Computed values

[r²SCAN] monoclinic La2AgAs2O (C2/m), uniaxial strain ε = +1.6% along [001]: volume = 22.6 Å³/atom